At the r²SCAN+rVV10 level, CF3COOH on the fully Si–H terminated Si(111) surface (molecularly adsorbed at 0.87 per nm²) (remark: at best metastable, as a reacted form is lower in r2SCAN+rVV10) shows a surface distortion energy of 0.01 eV, an E(adsorbate in adsorbed geometry) − E(relaxed free adsorbate) of 0.01 eV, an interaction energy between the deformed adsorbate and the deformed surface of -0.28 eV and a nonlocal dispersion contribution to the adsorption energy of -0.18 eV.
At the PBE0-D3(BJ)//ωB97X-D3(BJ) level, the PdO⁻ + OH channel of dissociative attachment to PdO(OH) in the gas phase (remark: not checked against measurements) shows a 0 K thermochemical threshold energy of 1.20 eV.